Calculated properties

ClHIn in I4/mmm, no. 139, under an applied pressure of 2 GPa
functional: hybrid DFT (HSE06)
remark: doubtful: two programs disagree under PBEsol
lattice constant c: 15.65 Å
density: 3.707 g/cm³
mean distance to the nearest neighbour: 2.048 Å
shortest distance from Cl to its first shell of neighbours: 2.563 Å
change in volume: -26.43 %

Al₂Mg₂S₂Se₃ in P3̄m1, no. 164, -4.5% axial strain in the [11̄00] direction
functional: rVV10
lowest optical phonon at the zone centre (negative if imaginary): 35.88 cm⁻¹

VW₄ in R3̄m, no. 166
functional: DFT (PBEsol)
elastic constant C33: 466.6 GPa
elastic constant C44: 145.1 GPa
Drude plasma energy (mean over directions): 6.955 eV
Drude plasma energy (in the basal plane): 7.081 eV
Drude plasma energy (along c): 6.698 eV
resistivity times mean free path, ρλ (mean over directions): 8.850 10⁻¹⁶ Ω m²

Pt₂S₂Se₄Zr in P3m1, no. 156
functional: r2SCAN+rVV10
remark: doubtful: it includes the strain energy of another functional's geometry
formation energy: -0.9 eV per atom

GaAl4P5 in Imm2
functional: DFT (r2SCAN)
volume: 21 Å³ per atom

AlBGa₂P₄ in R3m, no. 160
functional: PET-MAD-S 1.6 (machine-learned potential)
formation energy: -0.4 eV per atom

Co₂DyTi₂ in I4/mmm, no. 139, -0.75% axial strain in the [100] direction
functional: DFT (PBEsol)
mean transverse strain: 0.252 %

BaAgZn2 in R-3m
functional: DFT (PBEsol)
volume: 25 Å³ per atom